We ran PBEsol on r²SCAN geometries on vacancy-mediated Ni diffusion in cubic Ag (#225) (replacing silver, with a silver-site vacancy as its partner) and found that its magnetic moment of Ni at the transition state is 0 μB.